DFT results

We ran DFT (r2SCAN) on a neutral Cu vacancy in CuGe2P3 in Imm2 (30-atom cell, from the pure elements) and found that its E_f is 1.36 eV.

When a substitutional Na impurity at the In site in φ-AgIn2 in I4/mcm, No. 140 (sublattice concentration 1/16) is calculated with DFT (r2SCAN), the average DOS within approximately ±0.4 eV of the Fermi level is 0.371 states/eV per atom.

We ran hybrid DFT (HSE06) on a neutral Ga vacancy (5-fold site) in LaRhNiGa2 in P4/nmm (30-atom cell, from the pure elements) (remark: doubtful: it includes the strain energy of another functional's geometry) and found that its E_f is 2.91 eV.

We ran hybrid DFT (HSE06) on a substitutional Mo impurity at the W site in ScInW2O8 in P-3m1, No. 164 (doped with 8.33% molybdenum) and found that its unit-cell edge length a is 5.841 Å, its unit-cell edge length c is 7.568 Å, its mean dopant–neighbour distance over the 4 closest atoms is 1.754 Å and its atomic volume change ΔΩ/Ω_0 is -0.107 %.